Simulation summary

With r²SCAN, we obtain for the (001) surface of TaW2 (space group Fmmm) (20.3 Å film) an E_vac − EF of 4.9 eV.